ScTi3V4Mo4B8C4 (space group No. 38), partner: MgO(001)
functional: DFT (r2SCAN)
work of adhesion to MgO(001) by r2SCAN: 2.11 J/m²